Computed values

Nb7Ta2 in C2/m by DFT-r2SCAN → mean nearest-neighbour (NN) distance of tantalum for a coordination number of 8 2.871 Å
HfTaNb7 in Cm by DFT-r2SCAN → mean nearest-neighbour (NN) distance of tantalum for a coordination number of 8 2.884 Å, mean nearest-neighbour (NN) distance of hafnium for a coordination number of 8 2.935 Å
Al3W3NbTa2Ti3 in Imm2 by DFT-r2SCAN → mean nearest-neighbour (NN) distance of tantalum for a coordination number of 8 2.771 Å
Ta4WMo in Amm2 by DFT-r2SCAN → mean nearest-neighbour (NN) distance of tantalum for a coordination number of 8 2.830 Å